A neutral Sc vacancy in Sc3TlB (Pm-3m) (35-atom cell) was studied in optB88-vdW, where its density of states within about 0.4 eV of the Fermi level equals 1.016 states/eV per atom. Within BEEF-vdW, a Sb(Fe) center in Ir₃Fe (Pm3̄m, no. 221) (1 in 8) is found to have a density of states within about 0.4 eV of the Fermi level of 1.091 states/eV per atom, a spin polarisation near the Fermi level of 18.31 %, a net spin moment of the cell of 22.59 μB and a largest spin moment on one atom of 2.804 μB. A neutral V(S) center (next to 3 Pt) in Pt₂IrS₆ (C2/m, no. 12) (27-atom cell) was studied in r2SCAN+D3(BJ)-ATM, where its density of states within about 0.4 eV of the Fermi level equals 0.387 states/eV per atom. Zn₈Pt (I4/mmm, no. 139) was studied in vdW-DF3-opt2, where its density of states within about 0.4 eV of the Fermi level equals 0.276 states/eV per atom. Within PBEsol, a neutral V(K) center (site 2 of 2) in FeTa₂K₃O₉ (P3̄m1, no. 164) (30-atom cell) is found to have a density of states within about 0.4 eV of the Fermi level of 0.286 states/eV per atom, a spin polarisation near the Fermi level of -47.83 %, a net spin moment of the cell of 6.999 μB and a largest spin moment on one atom of 2.101 μB. A Ta(Mo) center (site 4 of 4) in Mo₈W₃ (C2/m, no. 12) (1 in 24) was studied in HSE06, where its density of states within about 0.4 eV of the Fermi level equals 0.400 states/eV per atom. Ag₂Mg₆Ba (P4/mmm, no. 123) was studied in r²SCAN, where its density of states within about 0.4 eV of the Fermi level equals 0.457 states/eV per atom. A neutral V(O) center (site 1 of 3) in Bi₂RuCaO₈ (P2/m, no. 10) (24-atom cell) was studied in SOGGA, where its density of states within about 0.4 eV of the Fermi level equals 0.444 states/eV per atom. Within r2SCAN+SOC, an Y(Lu) center in Pt₂LuSi₂ (P4/nmm, no. 129) (1 in 8) is found to have a density of states within about 0.4 eV of the Fermi level of 0.411 states/eV per atom. Fe5Ag4Ni (Pmmm) was studied in HSE06, where its density of states within about 0.4 eV of the Fermi level equals 0.375 states/eV per atom, its spin polarisation near the Fermi level equals -44.25 % and its largest spin moment on one atom equals 3.304 μB. Within HSE06, an Ag(Pd) center (site 2 of 3) in Pd₁₂Sr (Immm, no. 71) (1 in 24) is found to have a density of states within about 0.4 eV of the Fermi level of 0.821 states/eV per atom. Within PBEsol, an In(Sn) center (next to 1 Ag and 5 Sb) in Sn₅AgSb₄ (Fmmm, no. 69) (1 in 15) is found to have a density of states within about 0.4 eV of the Fermi level of 0.482 states/eV per atom. A neutral V(Al) center in AlCuSc₂ (P4/mmm, no. 123) (32-atom cell) was studied in PBEsol, where its density of states within about 0.4 eV of the Fermi level equals 0.827 states/eV per atom. A Nb(Al) center in AlV₃ (Pm3̄n, no. 223) (12.5% Nb) was studied in SOGGA, where its density of states within about 0.4 eV of the Fermi level equals 1.375 states/eV per atom. Sn₃InRh₄La₂ (P4̄m2, no. 115) was studied in MS-B86bl, where its density of states within about 0.4 eV of the Fermi level equals 0.661 states/eV per atom. As substituting for Cr in Cr3Si (Pm-3n) (1 in 24) was studied in revTPSS, where its density of states within about 0.4 eV of the Fermi level equals 0.726 states/eV per atom.